HSE06 hybrid DFT predicts that Pb6ZnSTe6 (R3m, no. 160) (remark: doubtful: the cells may differ in a second way, such as a distortion that only some of them made, so their differences needn't come from the stated change) has a softest optical mode frequency at q = 0 (negative if unstable) of -29.52 cm-1.
rVV10 gives BiScSeTe2 (R-3m) a softest optical mode frequency at q = 0 (negative if unstable) of 16.19 cm-1.
DFT (PBEsol) predicts that Ca2VN3 (C2/c, no. 15) (constrained to the Ca2NbN3 lattice) has a softest optical mode frequency at q = 0 (negative if unstable) of -277.5 cm-1.
r2SCAN meta-GGA gives dolomite CaMgC2O6 (R-3, no. 148) (+1% strain applied along the [0001] axis) a softest optical mode frequency at q = 0 (negative if unstable) of 151.7 cm-1, a Tr(κ_L)/3 at room temperature of 7.509 W/m-K, a basal-plane (⊥ c) lattice thermal conductivity at room temperature of 7.962 W/m-K, a c-axis lattice thermal conductivity at room temperature of 6.601 W/m-K and an average lattice thermal conductivity of the isotopically pure crystal at room temperature of 7.559 W/m-K. When unstrained CaMgC2O6 (dolomite, R-3) is measured, the thermal conductivity is 5.51 W/(m K) (293 K), the thermal conductivity is 4.7 W/(m K) (single crystal, in the basal plane, 298 K) and the thermal conductivity is 4.3 W/(m K) (single crystal, along c, 298 K).
HSE06 hybrid DFT gives CaAgCuSi2 (I-4m2, no. 119) (at p = 3 GPa) a softest optical mode frequency at q = 0 (negative if unstable) of 113.2 cm-1.
PET-OMat-S (machine-learned potential) predicts that Cu2InAlS4 (I-42m, no. 121) has a softest optical mode frequency at q = 0 (negative if unstable) of 69.41 cm-1.
PET-OMat-S (machine-learned potential) predicts that Y3InN (Pm-3m, no. 221) ((001)-plane biaxial strain: +0.75%) has a softest optical mode frequency at q = 0 (negative if unstable) of 106.7 cm-1.
PET-OMat-S (machine-learned potential) gives CuPd2Sn (Fm-3m, no. 225) (constrained to the HfPd2Sn lattice) a softest optical mode frequency at q = 0 (negative if unstable) of 63.43 cm-1.
DFT-LDA gives Cr3Ir (Pm-3n) a softest optical mode frequency at q = 0 (negative if unstable) of 99.66 cm-1.
DFT (PBEsol) predicts that LaPtBi2 (P4/nmm, no. 129) has a softest optical mode frequency at q = 0 (negative if unstable) of -48.05 cm-1.
r2SCAN meta-GGA gives Sr2P2O7 (C2/m) a softest optical mode frequency at q = 0 (negative if unstable) of 51.62 cm-1, a one-third of the trace of the high-frequency dielectric tensor of 2.567 and an isotropically averaged refractive index n(λ → ∞) of 1.602.
r2SCAN meta-GGA gives SiGe (P3m1, no. 156) ((0001)-plane biaxial strain: +1.5%) a softest optical mode frequency at q = 0 (negative if unstable) of 61.75 cm-1.
optPBE-vdW predicts that Cu2CdSnSSe3 (Cm, no. 8) (+3% strain applied along the [010] axis) has a softest optical mode frequency at q = 0 (negative if unstable) of 41.91 cm-1.
r2SCAN meta-GGA gives SrCaSb4 (P-1, no. 2) a softest optical mode frequency at q = 0 (negative if unstable) of 44.82 cm-1.
PET-OMAD-S (machine-learned potential) predicts that WPdSi2 (P4/mmm, no. 123) has a softest optical mode frequency at q = 0 (negative if unstable) of 47.54 cm-1.
r2SCAN meta-GGA gives AgSc4AlSe8 (P-42m, no. 111) a softest optical mode frequency at q = 0 (negative if unstable) of 28.21 cm-1.
SevenNet-l3i5 (machine-learned potential) gives NaCuSe (P-6m2, no. 187) a softest optical mode frequency at q = 0 (negative if unstable) of 69.43 cm-1.
DFT (PBEsol) gives CaZrPbO5 (P-1, no. 2) (+2.4% strain applied along the [100] axis) a softest optical mode frequency at q = 0 (negative if unstable) of 60.51 cm-1, a one-third of the trace of the high-frequency dielectric tensor of 5.398 and an isotropically averaged refractive index n(λ → ∞) of 2.323.
DFT (PBEsol) predicts that CaZnAl4 (F-43m) has a softest optical mode frequency at q = 0 (negative if unstable) of 30.22 cm-1.
DFT (PBEsol) predicts that Ba2Pd (I4/mmm, no. 139) (constrained to the Sr2Pd lattice) has a softest optical mode frequency at q = 0 (negative if unstable) of 45.13 cm-1.
HSE06 hybrid DFT gives MnP-type vanadium(II) sulfide a softest optical mode frequency at q = 0 (negative if unstable) of 174.6 cm-1.
r2SCAN meta-GGA gives Ba3SrGa4Si4 (P-6m2, no. 187) (ε = -2.25% along [0001], all other strain components zero) a softest optical mode frequency at q = 0 (negative if unstable) of -26.35 cm-1.
DFT (PBEsol) gives Cs2TiF4Cl2 (C2/m, no. 12) ((001)-plane biaxial strain: -1.6%) a softest optical mode frequency at q = 0 (negative if unstable) of 47.55 cm-1, a one-third of the trace of the high-frequency dielectric tensor of 2.414 and an isotropically averaged refractive index n(λ → ∞) of 1.554.
HSE06 hybrid DFT predicts that Nb2CrMn (Fm-3m, no. 225) (ε = +2% along [001], all other strain components zero) has a softest optical mode frequency at q = 0 (negative if unstable) of 220.1 cm-1.